Calculated properties

With r²SCAN+rVV10, we obtain for amorphous B54Si22N18C6 at 2.317 g/cm³ (remark: a learned potential made the glass) an E of 207 GPa, an average coordination number of 4.21, an average bond length of 1.802 angstrom, a ΔE_form of -0.0758 eV per atom and a hydrostatic pressure of -3.4 GPa. Calculations on amorphous Sb40Ge10Se50 with r²SCAN with HSE06's shift (remark: a learned potential made the glass; this method failed a lab check: Tauc gap, between like materials) yield a computed Tauc optical gap of 0.945 eV. With r²SCAN, we obtain for amorphous Si-K-Na-O (cation ratio Si:K:Na = 52:30:18) (remark: a learned potential made the glass) an ε_s of 5.96. With a learned potential, we obtain for a-SiO1.455N0.364 a mass density of 2.425 g/cc, an atomic density of 72.92 atoms/nm³ and an average cation coordination number of 3.992. With a learned potential, we obtain for amorphous S-As-Ge (39 at.% As and 21 at.% Ge, balance S) a mass density of 3.544 g/cc, an atomic density of 37.25 atoms/nm³ and an average coordination number of 2.805. Calculations on amorphous Sn69In11Zn11Si9 oxide with r²SCAN with HSE06's shift (remark: a learned potential made the glass) yield a n(633 nm) of 2.033. With r²SCAN, we obtain for amorphous SiB0.769C1.731N0.346 (ρ = 2.850 g/cm³) (remark: a learned potential made the glass) an ε_s of 14.4. Calculations on amorphous Si22.7Al11.6Y7O29.3N29.3 with r²SCAN (remark: a learned potential made the glass) yield an ε_s of 10.1. With r²SCAN, we obtain for amorphous Mg-Al-O (cation ratio Mg:Al = 61:39) (remark: a learned potential made the glass) an energy of formation per atom of -2.918 eV per atom. Calculations on amorphous Ge5Te2S3 with r²SCAN (remark: a learned potential made the glass) yield an ε_s of 24.6. With r²SCAN with HSE06's shift, we obtain for amorphous Si-Al-Ca-O (cation ratio Si:Al:Ca = 46:30:24) (remark: a learned potential made the glass) a computed Tauc optical gap of 6.44 eV and a n(633 nm) of 1.587. With r²SCAN+rVV10, we obtain for amorphous Si22.6Al18.5O30.6N28.3 (remark: a learned potential made the glass) a mass density of 2.945 g/cc, an E of 177 GPa, an average cation coordination number of 4.13, an average bond length of 1.766 angstrom and a ΔE_form of -2.09 eV per atom. Calculations on amorphous SiTe2S with r²SCAN with HSE06's shift (remark: a learned potential made the glass; this method failed a lab check: Tauc gap, between like materials) yield a computed Tauc optical gap of 1.01 eV. With r²SCAN, we obtain for amorphous Fe55B25Co20 (remark: a learned potential made the glass) a mass density of 7.491 g/cc, an average coordination number of 12.2, an average bond length of 2.435 angstrom and a ΔE_form of -0.00873 eV per atom. With r²SCAN with HSE06's shift, we obtain for amorphous Ti62Si24Ta14 oxide (remark: a learned potential made the glass) a computed Tauc optical gap of 4.26 eV and a n(633 nm) of 2.111. Calculations on amorphous Ta-Ti-Bi-Zr-O (cation ratio Ta:Ti:Bi:Zr = 38:30:20:12) with r²SCAN+rVV10 (remark: a learned potential made the glass) yield a mass density of 6.781 g/cc, an E of 101 GPa, an average cation coordination number of 5.88, an average bond length of 2.063 angstrom and a ΔE_form of -2.94 eV per atom. With r²SCAN with HSE06's shift, we obtain for amorphous Nb-Si-O (cation ratio Nb:Si = 94:6) (remark: a learned potential made the glass) a computed Tauc optical gap of 4.16 eV. Calculations on amorphous Si-K-B-P-O (cation ratio Si:K:B:P = 50:29:14:7) with r²SCAN+rVV10 (remark: a learned potential made the glass) yield a mass density of 2.253 g/cc, an average cation coordination number of 4.72, an average bond length of 2.124 angstrom and a ΔE_form of -2.73 eV per atom. Calculations on amorphous Te-Se-Ge (30.4 at.% Se and 24 at.% Ge, balance Te) with r²SCAN+D3 (remark: a learned potential made the glass) yield a computed gap without tail states of 1.15 eV. Calculations on amorphous H40Si30N20O10 at 2.102 g/cm³ with r²SCAN+rVV10 (remark: a learned potential made the glass) yield an E of 61.0 GPa, an average bond length of 1.725 angstrom, a ΔE_form of -0.841 eV per atom and a hydrostatic pressure of 3.0 GPa. With r²SCAN+rVV10, we obtain for amorphous Se-Ge-Ga-As (36 at.% Ge, 9 at.% Ga and 6 at.% As, balance Se) (remark: a learned potential made the glass) a mass density of 4.776 g/cc, an E of 32.0 GPa, an average coordination number of 3.01, an average bond length of 2.467 angstrom and a ΔE_form of -0.207 eV per atom. With r²SCAN with HSE06's shift, we obtain for amorphous Si81Al19 oxide (remark: a learned potential made the glass) a computed Tauc optical gap of 7.01 eV and a n(633 nm) of 1.484. With r²SCAN with HSE06's shift, we obtain for amorphous Se-Ge-In (32 at.% Ge and 16 at.% In, balance Se) (remark: a learned potential made the glass) a n(1550 nm) of 3.378. Calculations on amorphous Ge18Sb15Ga10Te57 with r²SCAN (remark: a learned potential made the glass) yield an ε_s of 27.7. Calculations on amorphous Si0.203B0.261N0.536:H (31 at.% H, ρ = 2.515 g/cm³) with r²SCAN+rVV10 (remark: a learned potential made the glass) yield an E of 183 GPa, an average bond length of 1.614 angstrom, a ΔE_form of -0.686 eV per atom and a hydrostatic pressure of 8.3 GPa. With r²SCAN+rVV10, we obtain for amorphous Si89Al11 oxynitride with 56% N (remark: a learned potential made the glass) a mass density of 2.861 g/cc, an E of 180 GPa, an average cation coordination number of 4.01, an average bond length of 1.716 angstrom and a ΔE_form of -1.83 eV per atom. Calculations on amorphous Zr-Nb-O (cation ratio Zr:Nb = 60:40) with r²SCAN (remark: a learned potential made the glass) yield an ε_s of 24.4. Calculations on amorphous La-Hf-Bi-O (cation ratio La:Hf:Bi = 50:28:22) with r²SCAN with HSE06's shift (remark: a learned potential made the glass) yield a computed Tauc optical gap of 3.82 eV and a n(633 nm) of 2.155. With r²SCAN, we obtain for amorphous Al-Hf-Zr-O (cation ratio Al:Hf:Zr = 51:25:24) (remark: a learned potential made the glass) an ε_s of 15.6. With r²SCAN, we obtain for amorphous Cu45Zr19B18Ir18 (remark: a learned potential made the glass) a mass density of 10.20 g/cc, an average coordination number of 11.5, an average bond length of 2.635 angstrom and a ΔE_form of -0.231 eV per atom. With r²SCAN with HSE06's shift, we obtain for amorphous Se-Ge (28 at.% Ge, balance Se) (remark: a learned potential made the glass; this method failed a lab check: Tauc gap, between like materials) a computed Tauc optical gap of 1.76 eV. With r²SCAN+rVV10, we obtain for amorphous La-Bi-Hf-O (cation ratio La:Bi:Hf = 50:39:11) (remark: a learned potential made the glass) a mass density of 7.394 g/cc, an E of 61.1 GPa, an average cation coordination number of 5.69, an average bond length of 2.347 angstrom and a ΔE_form of -2.77 eV per atom.